Computed values

PBEsol on r2SCAN geometries predicts that molybdenum on the hafnium site in hafnium(IV) carbide (Fm-3m) (chemical potentials bounded by the elemental phases or spontaneous vacancy formation, competing compounds not considered) (remark: not checked against measurements) has a solution energy (Hf-rich, Mo from bulk Mo) of 1.20 eV and a solution energy (C-rich, Mo from bulk Mo) of -0.01 eV.
r2SCAN+rVV10 predicts that wurtzite GaN with Ca on 8.33% of the cation sites and Si on 8.33% of the cation sites ((0001) film at -2% biaxial strain, one quasi-random Ga40Ca4Si4N48 cell, uniform polarization reversal through the layered hexagonal structure) (remark: not checked against measurements) has a switching barrier of 633.1 meV per formula unit, an energy of the reversed state relative to the start, with the dopants left in place of -0.6 meV per formula unit and a spontaneous polarization (half the charge switched along c) of 140.7 μC/cm².